First-principles data

amorphous In-Zn oxide (In:Zn = 5:1), In atom (bonded to 6 O; 3.76 Å from the defect) at interstitial H (charge +1; as a hydroxyl; nearest metals In at 2.4 Å, Zn at 2.5 Å, In at 2.6 Å, Zn at 2.9 Å and In at 3.2 Å) by HSE06 on r2SCAN geometries (remark: such values missed their lab check, which had only other elements; a learned potential made the glass) → quadrupole coupling C_Q of ¹¹⁵In -225 MHz
GaAs (F-43m), ordered alloy with Si substituting for 1 of 8 As atoms, electrically neutral F-43m cell of Ga8As7Si, tensile test along [111], fully relaxed apart from the imposed strain by DFT-r2SCAN → transverse strain (along [1-10], at 1% tensile strain) -0.2 %, transverse strain (along [1-10], at 2.5% tensile strain) -0.6 %, transverse strain (along [1-10], at 5% tensile strain) -1.0 %, transverse strain (along [1-10], at 7.5% tensile strain) -1.4 %, transverse strain (along [1-10], at 10% tensile strain) -1.6 %, transverse strain (along [1-10], at 12.5% tensile strain) -1.9 %
the gas-phase dissociative ionization e⁻ + GaMe(NMe2) → Ga(NMe2)⁺ + CH3 + 2 e⁻ by ωB97M-V//ωB97X-D3(BJ) (remark: not checked against measurements) → thermochemical threshold energy at 0 K 8.43 eV
α-quartz SiO2 (P3_221), Ge–B defect pair (Ge_Si–B_Si), charge 0, spin 1/2, about C1 symmetry, nucleus: O with 1 Ge at 1.77 Å, with the most spin by r2SCAN on HSE06 geometries → quadrupole coupling eQVzz/h of ¹⁷O -14.4 MHz, net spin on the atom (in its Voronoi cell) 0.929 electrons
a single Al adatom at an A step (with a square microfacet) of Ru(0001) by transition-state theory on RPBE with PBEsol's prefactor (remark: the same calculation in r2SCAN+rVV10 missed its lab check on barriers) → rate per path of hopping along the step's foot (25 °C) 160 s⁻¹, rate per path of hopping along the step's foot (100 °C) 22000 s⁻¹, rate per path of hopping along the step's foot (250 °C) 5.8e+06 s⁻¹, rate per path of hopping along the step's foot (400 °C) 1.3e+08 s⁻¹
gas-phase reaction MoOF4 + HOSiH2OSiH2OH → MoO(OSiH2OSiH2OH)F3 + HF, path: proton relay through the neighboring OH; second reactant: a molecular model of a pair of neighbouring silanols; surface modeled: silica by transition-state theory with Eckart tunneling on PW6B95-D3(BJ)//ωB97X-D3(BJ) (remark: not checked against measurements; the direct proton transfer may be lower; overstated, as the saddle lies below the reactants) → log10 of the rate constant in cm³ molecule⁻¹ s⁻¹ (100 °C, high-pressure limit) -16.8, log10 of the rate constant in cm³ molecule⁻¹ s⁻¹ (200 °C, high-pressure limit) -16.8, log10 of the rate constant in cm³ molecule⁻¹ s⁻¹ (300 °C, high-pressure limit) -16.7, log10 of the rate constant in cm³ molecule⁻¹ s⁻¹ (400 °C, high-pressure limit) -16.7
CH3O adlayer on the Si-terminated CoSi2(111) surface, slab area 1.12 × 10⁻¹⁴ cm² per cell by r2SCAN+rVV10//rev-vdW-DF2 (remark: not checked against measurements; lies above a mixture of thinner and denser layers in rev-vdW-DF2) → mean formation energy per adsorbate (3.6 per nm², against CH4(g), H2O(g) and H2(g)) 0.17 eV, mean formation energy per adsorbate (5.4 per nm², against CH4(g), H2O(g) and H2(g)) 0.13 eV
4H-SiC (P6_3mc), O–As defect pair (O_i–As_Si), 4H polytype, charge -1, Cs symmetry, local vibrational mode: the only one, mostly of atoms other than the defect's O, in a phonon gap by DFT-r2SCAN → share of the mode's kinetic energy (on a Si 1.74 Å from the defect's O) 0.15, share of the mode's kinetic energy (on a Si 1.73 Å from the defect's O, the higher in share of 2 such) 0.11, share of the mode's kinetic energy (on a Si 1.73 Å from the defect's O, the lower in share of 2 such) 0.11, share of the mode's kinetic energy (on the defect's O) 0.07
InN(0001)-2×2, N adatom structure, H-covered, reaction H* + H* → H2(g) (recombinative desorption) at an adatom and the nearest rest atom (N-H and In-H), slab model with a 1.30 nm² lateral cell by r2SCAN+rVV10 (remark: not checked against measurements) → reaction energy (to the adsorbed products, before desorption) 2.54 eV
NH2/NH-terminated amorphous Si3N4 (4.3 NH2/nm², 4.3 NH/nm²), reaction N-H* + Ru(tmm)(CO)3 → N-Ru(CO)3(tmm·H)* (Ru(tmm)(CO)3 = tricarbonyl(trimethylenemethane)ruthenium) at a full inhibitor layer of 1,2,4-triazole (bound by triazole + NH2* → C2H2N3* + NH3; 3.4 per nm²), less one molecule per cell,, 1.16 nm² of surface per supercell by r2SCAN+rVV10 (remark: one patch of a glass that a learned potential made; the slab has a lower form) → reacting H-C distance at the transition state 1.40 Å, reacting Ru-N distance at the transition state 2.35 Å, reacting N-H distance at the transition state 1.29 Å, reacting Ru-C distance at the transition state 3.27 Å
CO adsorbed on the bare (111) facet of Ir, 0.98 intact molecules per nm² by r2SCAN+rVV10 → deformation energy of the surface 0.28 eV, deformation energy of the adsorbate 0.03 eV, interaction energy of the deformed adsorbate and surface -2.61 eV, nonlocal dispersion term of the adsorption energy -0.15 eV, zero-point energy change on adsorption 0.09 eV, highest harmonic wavenumber of the adsorbate 2069 cm-1
zinc-blende SiGe (F-43m), Nb atom occupying a Si lattice site, chemically ordered alloy, total spin moment of 1 μ_B in the 0 charge state and 2 μ_B in the -1 charge state by HISS (remark: such values missed their lab check) → emission width at 0 K (electron capture at charge 0) 0.06 eV, emission width at 0 K (hole capture at charge -1) 0.06 eV
Hf (hcp) bicrystal with a (11-21) symmetric tilt boundary, rotation axis [1-100] by DFT-r2SCAN (remark: not checked against measurements) → work of separation 3.79 J/m²
Al3Sc (Pm-3m), Cu substituting for Sc at the (111) antiphase boundary, rigid-body shift (1/2)[1-10] by r2SCAN (VASP) (remark: not checked against measurements; the reference site may not be converged; a lower structure may be missing) → segregation energy (on the site nearest the fault plane, negative if bound) -0.705 eV, change in the fault energy per 1% of sites (of the Sc sites, estimated for a dilute random solution) -8.9 mJ/m²
gaseous BMe(NEt2), name: (diethylamido)(methyl)boron by PBE0-D3(BJ)//ωB97X-D3(BJ) (remark: not checked against measurements) → vertical ionization energy 6.88 eV, adiabatic ionization energy 5.46 eV
Ge, monovacancy, spin state with total moment 2 μB for defect charge -2 and 1 μB for defect charge -3 by HISS (remark: the spin is unsure; from an extrapolated curve; such barriers missed their lab check, and real ones can be far lower) → classical capture barrier from the configuration-coordinate curves (electron capture at charge -2) 0.04 eV